First-principles data

Al₄B₃N₃As₄ (space group R3m, No. 160) was studied in PET-MAD-S 1.6 (machine-learned potential), where its formation energy per atom equals -0.1 eV/atom.
Nb₃W₄Mo (space group P4/mmm, No. 123) (-3% uniaxial strain along [110]) was studied in r2SCAN, where its 589 nm reflectivity equals 57.36 %, its real refractive index (193 nm) equals 1.151 and its imaginary part of the refractive index at 193 nm equals 3.417.
Sc₄Li₄Te₇Se (space group R3m, No. 160) was studied in LDA (remark: doubtful: the gap is so narrow that the bands may be inverted), where its hole effective mass (harmonic mean over directions) equals 0.232 m0.
Within r²SCAN+rVV10, CoCl₃ (space group R3̄, No. 148) is found to have a theoretical min. direct gap of 1.727 eV.